We ran DFT (r2SCAN) on Zr10Sn3Bi3 [P-62m] and found that its formation energy is -0.53 eV/atom.
When BaAuZn2 [Cmcm] is calculated with DFT (r2SCAN), the formation energy is -0.43 eV/atom.
We ran DFT (r2SCAN) on Y3In3Al2 [Cmcm] and found that its formation energy is -0.55 eV/atom.
We ran DFT (r2SCAN) on Sc6SiSe2S3 [C2/m] and found that its formation energy is -1.82 eV/atom.